DFT results

compound & space group & functional & formation energy [eV per atom] \\
\hline
Na5Cl4I & P4/mmm & PET-OMAD-S (machine-learned potential) & -1.56 \\